{"formula": "orthorhombic beryllium monoxide", "sg": "No. 62", "xc": "r2SCAN meta-GGA", "incompressibility [GPa]": 166, "observed": "BeO (wurtzite, P63mc): bulk modulus 224 GPa"}
{"formula": "chalcopyrite copper aluminium disulphide", "xc": "r2SCAN meta-GGA", "incompressibility [GPa]": 88, "observed": "bulk modulus 94 GPa (chalcopyrite)"}
{"formula": "Mn4IrPt2Ga", "sg": "I-4m2", "xc": "r2SCAN meta-GGA", "incompressibility [GPa]": 157}
{"formula": "cubic cesium silicofluoride", "sg": "No. 225", "xc": "r2SCAN meta-GGA", "incompressibility [GPa]": 20}
{"formula": "tetragonal Zr₂Ir₅AlB₂", "sg": "No. 127", "xc": "r2SCAN meta-GGA", "incompressibility [GPa]": 260}
{"formula": "trigonal Bi₂Sb", "sg": "No. 164", "xc": "r²SCAN+rVV10", "incompressibility [GPa]": 36}
{"formula": "hexagonal LiSrP", "sg": "No. 194", "xc": "r2SCAN meta-GGA", "incompressibility [GPa]": 48}
{"formula": "tetragonal YFeSiH", "sg": "No. 129", "xc": "r2SCAN meta-GGA", "incompressibility [GPa]": 95}
{"formula": "tetragonal CdIn₄As₄Te", "sg": "No. 82", "xc": "r²SCAN+rVV10", "incompressibility [GPa]": 55}
{"formula": "orthorhombic Ce₂CrN₃", "sg": "No. 71", "xc": "r2SCAN meta-GGA", "incompressibility [GPa]": 180}
{"formula": "cubic lithium pentaferrite", "sg": "No. 212", "xc": "r²SCAN+U", "incompressibility [GPa]": 173}
{"formula": "monoclinic K₃Mn₅Al₂Ge₂O₁₈", "sg": "No. 4", "xc": "r²SCAN+rVV10", "incompressibility [GPa]": 75}